First-principles data

Task: estimate the r2SCAN result for Ag2Au3Ga intermetallic in No. 15.
Answer: optical dielectric constant (real part, 633 nm) -20 and imaginary part of the dielectric function at 633 nm 8.2